DFT results

compound & symmetry & case & theory & calculated E_gap [eV] \\
\hline
AgCa2F6Li & R3 & - & PBEsol0+SOC & 5.79 \\
HgPbS4Zn2 & I-42m & - & HSE06 & 2.24 \\
NaSrP & P-62m & - & r2SCAN & 1.76 \\
BaPdBiO6 & P312 & on the lattice of BaPdSbO6 & HSE06 & 0.00 \\